## amorphous Al42Zr37Hf21 oxide
r²SCAN results
remark: a learned potential made the glass
zero-frequency dielectric constant: 16.1

## melt-quenched amorphous Hf-Zr-Mg-Sr-O-N (cation ratio Hf:Zr:Mg:Sr = 46:34:12:8, N/(N+O) = 0.06)
r²SCAN+rVV10 results
remark: a learned potential made the glass
mass density ρm: 7.180 g/cm3
Young's modulus E: 135 GPa
average cation CN: 6.27
average bond length: 2.161 Å
formation energy: -3.48 eV atom⁻¹